{"formula": "ReAu3Cu", "sg": "C2/c", "xc": "PBEsol", "V/N [Å³/atom]": 16}
{"formula": "InSe (indium monoselenide)", "case": "two-dimensional crystal, uniaxial strain of +0.8% parallel to the shortest primitive vector", "xc": "r2SCAN", "mean nearest-neighbor separation [Å]": 2.651, "thickness between the outermost atoms [Å]": 5.316, "shortest In–X distance (X in the first shell) [Å]": 2.651, "longest In–neighbour distance in the first coordination sphere [Å]": 2.798, "in-plane strain perpendicular to the loading direction [%]": -0.220}
{"formula": "Ti2Ir2Zn", "sg": "P4/mbm", "xc": "PBEsol", "V/N [Å³/atom]": 15}
{"formula": "Co2Cu", "sg": "P-3m1", "xc": "MACE-MPA-0 (machine-learned potential)", "remark": "without LO-TO splitting", "maximum zone-center phonon frequency (no LO-TO splitting) [1/cm]": 246}
{"formula": "Zr4SnC2Se", "sg": "P-6m2", "xc": "PBEsol", "electronic density of states near the Fermi level (within about 0.2 eV) [states/eV per atom]": 0.350, "G_Hill [GPa]": 98.26, "VRH Young's modulus [GPa]": 241.5, "elastic stiffness constant C11 [GPa]": 260.2, "elastic stiffness constant C12 [GPa]": 75.21, "elastic stiffness constant C13 [GPa]": 98.39}
{"formula": "In4SiS3", "sg": "Pmmm", "xc": "HSE06", "remark": "doubtful: it includes the strain energy of another functional's geometry", "configurational energy (I4/mmm ordering taken as zero) [meV per atom]": 6.376}
{"formula": "BaBiPO6", "sg": "P312", "xc": "mTASK", "remark": "doubtful", "direction-averaged hole mass m_h (harmonic mean) [mₑ]": 5.349}
{"formula": "PuIr2Si2", "sg": "P4/nmm", "case": "under uniaxial strain of +2.25% in the [110] direction, other dimensions fixed", "xc": "PBEsol", "remark": "not the ground state", "computed E_g [eV]": 0.0}
{"formula": "Cd4ZnSe3STe", "sg": "C2", "case": "Imm2 order with 40% unlike pairs", "xc": "HSE06", "computed E_g [eV]": 1.3}
{"formula": "LuHfZr2N4", "sg": "P2/m", "xc": "PBEsol", "density [g/cm^3]": 10.31, "mean nearest-neighbor separation [Å]": 2.270, "a-axis length [Å]": 5.593, "cell parameter along the b axis [Å]": 3.228, "unit-cell parameter c [Å]": 5.597, "conventional unit cell angle β [deg]": 109.4}
{"formula": "HfTa2AlC4", "sg": "P1", "xc": "optB88-vdW", "remark": "doubtful: it includes the strain energy of another functional's geometry", "configurational energy (C2/m ordering taken as zero) [meV per atom]": -4.428}
{"formula": "SrTlO6I", "sg": "P312", "xc": "PBEsol", "effective mass of electrons [mₑ]": 0.42}